Calculated properties

the reaction CH3C(CH2)(O)C(CH2)CH2* → CH3C(CH2)(O)C(CH)CH2* + H* on Ru(10-11)
functional: harmonic transition-state theory on r2SCAN+rVV10//rev-vdW-DF2
remark: the same calculation in rev-vdW-DF2 missed its lab check on barriers
log10(k$_{f}$/s⁻¹) at 200 °C: 8.3
log10(k$_{f}$/s⁻¹) at 300 °C: 9.2
log10(k$_{f}$/s⁻¹) at 400 °C: 9.8
base-10 logarithm of the per-site reverse rate constant in s⁻¹ at 300 °C and unit coverages: 5.1